First-principles data

perovskite HoGaO3 (at 300 K) was studied in DFT (r2SCAN), where its phonon frequency at which cumulative κ_lat reaches 50% of the total equals 65 cm⁻¹ and its phonon frequency at which cumulative κ_lat reaches 90% of the total equals 221 cm⁻¹.

Within DFT (r2SCAN), MgZrPt2Sb2 in I-42d (at 600 K) is found to have a phonon frequency at which cumulative κ_lat reaches 50% of the total of 46 cm⁻¹ and a phonon frequency at which cumulative κ_lat reaches 90% of the total of 88 cm⁻¹.

CuPt-ordered InGaAs2 in R3m (at 600 K) was studied in r2SCAN+rVV10, where its phonon frequency at which cumulative κ_lat reaches 50% of the total equals 45 cm⁻¹ and its phonon frequency at which cumulative κ_lat reaches 90% of the total equals 105 cm⁻¹.

double perovskite strontium copper tellurate (at 300 K) was studied in DFT (r2SCAN), where its phonon frequency at which cumulative κ_lat reaches 50% of the total equals 65 cm⁻¹ and its phonon frequency at which cumulative κ_lat reaches 90% of the total equals 196 cm⁻¹.

Within DFT (r2SCAN), Y4TiSi2O9F6 in Cmcm (at 300 K) is found to have a phonon frequency at which cumulative κ_lat reaches 50% of the total of 69 cm⁻¹ and a phonon frequency at which cumulative κ_lat reaches 90% of the total of 188 cm⁻¹.

ordered CaTe0.8Se0.2 in Immm (at 300 K) was studied in r2SCAN+rVV10, where its phonon frequency at which cumulative κ_lat reaches 50% of the total equals 45 cm⁻¹ and its phonon frequency at which cumulative κ_lat reaches 90% of the total equals 86 cm⁻¹.

Within DFT (r2SCAN), Ba2SrSi6O12N2 in P-3 (at 600 K) is found to have a phonon frequency at which cumulative κ_lat reaches 50% of the total of 75 cm⁻¹ and a phonon frequency at which cumulative κ_lat reaches 90% of the total of 619 cm⁻¹.

coesite (silica) (at 600 K) was studied in DFT (r2SCAN), where its phonon frequency at which cumulative κ_lat reaches 50% of the total equals 92 cm⁻¹ and its phonon frequency at which cumulative κ_lat reaches 90% of the total equals 489 cm⁻¹.

Within DFT (r2SCAN), scheelite samarium vanadate (at 600 K) is found to have a phonon frequency at which cumulative κ_lat reaches 50% of the total of 67 cm⁻¹ and a phonon frequency at which cumulative κ_lat reaches 90% of the total of 271 cm⁻¹.

ZnFe(PO4)2 in P2_1/m (at 600 K) was studied in r2SCAN+U, where its phonon frequency at which cumulative κ_lat reaches 50% of the total equals 54 cm⁻¹ and its phonon frequency at which cumulative κ_lat reaches 90% of the total equals 179 cm⁻¹.

Within r2SCAN+U, Cr2O(PO4) in C2/c (at 300 K) is found to have a phonon frequency at which cumulative κ_lat reaches 50% of the total of 89 cm⁻¹ and a phonon frequency at which cumulative κ_lat reaches 90% of the total of 265 cm⁻¹.

Within DFT (r2SCAN), Li3FeN2 (lithium iron nitride) in Ibam (at 300 K) is found to have a phonon frequency at which cumulative κ_lat reaches 50% of the total of 134 cm⁻¹ and a phonon frequency at which cumulative κ_lat reaches 90% of the total of 338 cm⁻¹.